Task: estimate the r2SCAN+rVV10 with HSE06 band edges result for R-3m MgAl2Se4(0001) on R-3 ZnTiO3(0001).
Answer: valence offset (film less substrate) 1.46 eV and conduction offset (film less substrate) -1.34 eV

Q: What does r2SCAN+rVV10 with HSE06 band edges give for F-43m ZnSe(111)A on P63/mmc SrIn2P2(0001)?
A: The valence offset (film less substrate) is -1.25 eV and the conduction offset (film less substrate) is 0.09 eV.

Task: estimate the r2SCAN+rVV10 with HSE06 band edges result for strontium sulfide (100) deposited on strontium oxide (100).
Answer: valence offset (film less substrate) 0.20 eV and conduction offset (film less substrate) -1.15 eV

Q: What does r2SCAN+rVV10 with HSE06 band edges give for Fm-3m K2PdCl6(100) on C2/c SrSiO3(10-1)?
A: The valence offset (film less substrate) is -0.13 eV and the conduction offset (film less substrate) is -4.45 eV.

Q: What does r2SCAN+rVV10 give for silver gallium sulfide (110) deposited on silver aluminum sulfide (110), lattice match 2 (remark: not checked against measurements)?
A: The valence offset (film less substrate) is 0.28 eV and the conduction offset (film less substrate) is -0.66 eV.

Q: What does DFT-HSE06 give for InGaSb2(112) [zincblende (110)] deposited on CdZnTe2(100) [zincblende (110)], lattice match 3 (remark: not checked against measurements)?
A: The valence offset (film less substrate) is 0.78 eV and the conduction offset (film less substrate) is -0.64 eV.

Task: estimate the r2SCAN+rVV10 with HSE06 band edges result for lanthanum yttrium oxide (001) deposited on HoNiSb(110) (remark: 4f levels left out).
Answer: valence offset (film less substrate) -3.97 eV and conduction offset (film less substrate) 1.97 eV

Task: estimate the r2SCAN+rVV10 with HSE06 band edges result for yttrium orthovanadate (100) deposited on lead sulfide (111).
Answer: valence offset (film less substrate) -4.20 eV

Task: estimate the r2SCAN+rVV10 with HSE06 band edges result for TiNb3O6(10-11) deposited on InGaSb2(100) [zincblende (110)].
Answer: valence offset (film less substrate) -0.55 eV and conduction offset (film less substrate) 0.68 eV

Q: What does r2SCAN+rVV10 with HSE06 band edges give for tantalum(V) nitride (110) deposited on gadolinium scandate (110) (remark: 4f levels left out)?
A: The valence offset (film less substrate) is 1.98 eV and the conduction offset (film less substrate) is -2.07 eV.

Task: estimate the r2SCAN+rVV10 with HSE06 band edges result for Pnnm FeP2(101) on Fd-3m Ge(100).
Answer: valence offset (film less substrate) -1.16 eV and conduction offset (film less substrate) -0.22 eV

Task: estimate the DFT-HSE06 result for Ga2AsP(112) [zincblende (110)] deposited on zinc germanium arsenide (110), lattice match 2 (remark: not checked against measurements).
Answer: valence offset (film less substrate) -0.30 eV and conduction offset (film less substrate) 0.42 eV

Q: What does r2SCAN+rVV10 with HSE06 band edges give for hexagonal boron nitride (0001) deposited on copper indium sulfide (101)?
A: The valence offset (film less substrate) is -1.26 eV and the conduction offset (film less substrate) is 3.07 eV.

Q: What does DFT-HSE06 give for Ga2AsP(100) [zincblende (110)] deposited on germanium(110) (remark: not checked against measurements)?
A: The valence offset (film less substrate) is -0.76 eV and the conduction offset (film less substrate) is 0.29 eV.

Task: estimate the r2SCAN+rVV10 with HSE06 band edges result for copper tantalum telluride (110) deposited on nickel ferrite (100) [spinel (110)].
Answer: valence offset (film less substrate) 1.23 eV and conduction offset (film less substrate) 0.35 eV

Task: estimate the r2SCAN+rVV10 with HSE06 band edges result for P-6m2 InSe(0001) on F-43m GaAs(111)B.
Answer: valence offset (film less substrate) -1.33 eV and conduction offset (film less substrate) -1.54 eV

Task: estimate the r2SCAN+rVV10 with HSE06 band edges result for BaCu2O2(001) deposited on zinc tin arsenide (100).
Answer: valence offset (film less substrate) -0.79 eV and conduction offset (film less substrate) 1.15 eV

Q: What does r2SCAN+rVV10 with HSE06 band edges give for CdZnTe2(100) [zincblende (110)] deposited on orthorhombic calcium stannate (100)?
A: The valence offset (film less substrate) is 2.32 eV and the conduction offset (film less substrate) is -0.36 eV.

Q: What does r2SCAN+rVV10 with HSE06 band edges give for NdCuS2(001) deposited on calcium molybdate (112) (remark: 4f levels left out)?
A: The valence offset (film less substrate) is 3.32 eV and the conduction offset (film less substrate) is 0.58 eV.

Q: What does r2SCAN+rVV10 with HSE06 band edges give for barium selenide (100) deposited on CaZn2P2(0001)?
A: The valence offset (film less substrate) is -1.44 eV and the conduction offset (film less substrate) is -0.26 eV.

Task: estimate the r2SCAN+rVV10 with dielectric-dependent hybrid r2SCAN band edges result for AlGaAs2(112) [zincblende (110)] deposited on zinc tin arsenide (110), lattice match 3 (remark: not checked against measurements).
Answer: valence offset (film less substrate) -0.48 eV and conduction offset (film less substrate) 0.75 eV

Task: estimate the r2SCAN+rVV10 with HSE06 band edges result for cubic germanium telluride (100) deposited on praseodymium oxybromide (001) (remark: 4f levels left out).
Answer: valence offset (film less substrate) 3.50 eV and conduction offset (film less substrate) -1.60 eV

Task: estimate the r2SCAN+rVV10 with HSE06 band edges result for Cs2HgO2(001) deposited on rubidium iodate (11-20).
Answer: valence offset (film less substrate) 2.84 eV and conduction offset (film less substrate) 2.66 eV

Q: What does r2SCAN+rVV10 with dielectric-dependent hybrid r2SCAN band edges give for F-43m BeTe(110) on I-42d CuInS2(110)?
A: The valence offset (film less substrate) is 0.29 eV.

Q: What does r2SCAN+rVV10 with HSE06 band edges give for Pm-3m KMgH3(110) on P213 RuSi(110)?
A: The valence offset (film less substrate) is -1.78 eV and the conduction offset (film less substrate) is 1.14 eV.

Q: What does r2SCAN+rVV10 with HSE06 band edges give for hexagonal molybdenum disulfide (0001) deposited on cubic cadmium selenide (111)A?
A: The valence offset (film less substrate) is -0.46 eV and the conduction offset (film less substrate) is -0.40 eV.

Q: What does r2SCAN+rVV10 with dielectric-dependent hybrid r2SCAN band edges give for aluminum arsenide (110) deposited on aluminum phosphide (110)?
A: The valence offset (film less substrate) is 0.70 eV.

Q: What does r2SCAN+rVV10 with HSE06 band edges give for strontium cyanamide (01-12) deposited on yttrium scandate (100)?
A: The valence offset (film less substrate) is 1.40 eV and the conduction offset (film less substrate) is -0.50 eV.

Q: What does r2SCAN+rVV10 with HSE06 band edges give for lanthanum oxysulfide (0001) deposited on yttrium pyrogermanate (100)?
A: The valence offset (film less substrate) is 2.36 eV and the conduction offset (film less substrate) is 0.61 eV.

Q: What does r2SCAN+rVV10 give for indium phosphide (110) deposited on cubic cadmium selenide (110)?
A: The valence offset (film less substrate) is 0.33 eV.

Task: estimate the r2SCAN+rVV10 with HSE06 band edges result for Sr3GeO(010) deposited on monoclinic HZO(001) [ferroelectric hafnia (100)].
Answer: valence offset (film less substrate) 5.26 eV and conduction offset (film less substrate) 0.19 eV

Q: What does r2SCAN+rVV10 with HSE06 band edges give for Fm-3m Xe(110) on C2/m Al2O3(100)?
A: The valence offset (film less substrate) is -0.15 eV and the conduction offset (film less substrate) is 0.18 eV.